{"formula": "CuPt-ordered InGaP2 (11-20)", "sg": "#160", "case": "film thickness 8.0 Å", "xc": "r²SCAN", "mean distance to the nearest neighbour [Å]": 2.385, "distance between the film's outermost nuclei [Å]": 6.760, "shortest distance between two atoms [Å]": 2.321}
{"formula": "AlAs", "case": "(10-10) film, ~14 Å thick, outermost As replaced by N", "xc": "LDA", "mean distance to the nearest neighbour [Å]": 2.236, "height between the outermost atoms [Å]": 9.891, "distance from a replaced site to the nearest atom of the rest of the film [Å]": 1.803}